Computed values

GaCu₇ (Fm-3m) was studied in r²SCAN, where its reflection dip wavelength λ_dip equals 440 nm and its reflectivity at the dip wavelength equals 48 %.
Within r²SCAN, Pd₆ScSi₄ (P-6m2) is found to have a reflection dip wavelength λ_dip of 570 nm and a reflectivity at the dip wavelength of 44 %.
MgFeGe (P4/nmm) was studied in r²SCAN, where its reflection dip wavelength λ_dip equals 450 nm and its reflectivity at the dip wavelength equals 40 %.
Within r²SCAN, InNbCo₂ (P4/mmm) is found to have a reflection dip wavelength λ_dip of 400 nm and a reflectivity at the dip wavelength of 50 %.
Within r2SCAN+rVV10, ZnN₂H₆Cl (C2/c) is found to have a reflection dip wavelength λ_dip of 580 nm and a reflectivity at the dip wavelength of 5 %.
Within r²SCAN, ZnCuPdMg (F-43m) is found to have a reflection dip wavelength λ_dip of 410 nm and a reflectivity at the dip wavelength of 32 %.
Al₆La (P4/nbm) was studied in r²SCAN, where its reflection dip wavelength λ_dip equals 640 nm and its reflectivity at the dip wavelength equals 63 %.
Within r²SCAN, Cd₂AuAg (Fm-3m) is found to have a reflection dip wavelength λ_dip of 620 nm and a reflectivity at the dip wavelength of 61 %.
Within r²SCAN, BiPd₄Ca₂Sb₃ (P-4m2) is found to have a reflection dip wavelength λ_dip of 480 nm and a reflectivity at the dip wavelength of 28 %.
Al₄ZnAg (C2/m) was studied in r²SCAN, where its reflection dip wavelength λ_dip equals 720 nm and its reflectivity at the dip wavelength equals 80 %.
PtSrP (P2₁3) was studied in r²SCAN, where its reflection dip wavelength λ_dip equals 630 nm and its reflectivity at the dip wavelength equals 34 %.
Zn₃Rh₄Ti₂ (P-3m1) was studied in r²SCAN, where its reflection dip wavelength λ_dip equals 420 nm and its reflectivity at the dip wavelength equals 51 %.